compound; symmetry; experiment; theory; remark; result
Ge/Si0.25Ge0.71875Sn0.03125 heterostructure, pseudomorphic on Ge(001); -; -; HSE06 with spin–orbit coupling; -; "barrier height for electrons going from the first layer to the second layer -0.0287 eV; barrier height for holes going from the first layer to the second layer 0.122 eV; calculated band gap Eg of the first layer 0.716 eV; calculated band gap Eg of the second layer 0.809 eV"
orthorhombic Fe1 Ge2 Mn3; Amm2; -; DFT-r2SCAN; -; volume per atom 13.9 Å^3/atom
Pt2B (10-10) [P63/mmc] on an AgInS2 (103) [I-42d] substrate; -; -; r²SCAN+rVV10 with HSE06 band edges; this method failed a lab check: a barrier's change between two metals on one substrate; "n-type Schottky barrier height 0.434 eV; p-type Schottky barrier height 1.02 eV"
Pm-3m ScPt3(100) on Cmc21 Bi2GeO5(110), fit 3; -; -; r²SCAN+rVV10; this method failed a lab check: work of separation; separation work 2.10 J/m^2
stack of two GeP monolayers; -; -; r²SCAN+rVV10; this method failed a lab check: normal stiffness; normal stiffness 29.5 GPa/nm
tetragonal Cu2 Sc1 Zn4; I4/mmm; -; DFT-r2SCAN; -; bulk modulus 112 GPa
Au/SiGe (001) interface; -; -; DFT-r2SCAN; -; interfacial energy per unit area (γ_int) 0.437 J/m^2
Ti (0001) [P63/mmc]/Ti2C (111) [Fd-3m]; -; -; r²SCAN+rVV10; -; "separation work 5.57 J/m^2; shortest nearest-neighbor distance across the interface 2.10 Å; work function of the film minus that of the substrate -0.616 eV"
rhombohedral Sb2Se3; -; "Sb2Se3 (Pnma): cohesive energy = 2.82 eV per atom (heats of formation); Sb2Se3 (orthorhombic, Pnma): density = 5.81 g/cm³ (298 K)"; r²SCAN+rVV10; -; "mass per unit volume 5.87 g/cm^3; E_coh 3.01 eV/atom"
Mg2Sn (110) [Fm-3m]/GaAs (110) [F-43m] interface; -; -; r²SCAN+rVV10 with HSE06 band edges; -; "barrier height for holes going from the film to the substrate 0.382 eV; barrier height for electrons going from the substrate to the film -0.883 eV"
GaP (110) [F-43m]/Na2O (110) [Fm-3m]; -; -; r²SCAN+rVV10; -; "separation work 1.60 J/m^2; shortest nearest-neighbor distance across the interface 1.97 Å; interface dipole Δ 3.43 eV"
Ca5P3O12F (10-11) [P63/m]/Al2O3 (01-12) [R-3c] interface, fit 2; -; -; r²SCAN+rVV10 with HSE06 band edges; -; "barrier height for holes going from the film to the substrate -0.557 eV; barrier height for electrons going from the substrate to the film -1.21 eV"